[vdW-DF2] Pb3SnRu2O9 in P4/mmm, #123: N(E) within ~0.4 eV of EF = 0.354 states/eV per atom, spin polarisation near the Fermi level = -24.40 %, largest on-site spin moment = 1.176 Bohr magnetons
[MACE-MPA-0 (machine-learned potential)] ScLuGa2O6 in P-3m1, #164: cell volume per atom = 11.7 Å^3/atom